r2SCAN meta-GGA gives Sc4Ru7As6 in Im-3m, no. 229 a G of 104 GPa and a Young's modulus of 262 GPa.

r2SCAN meta-GGA gives elpasolite K2NaInF6 a G of 26 GPa and a Young's modulus of 65 GPa.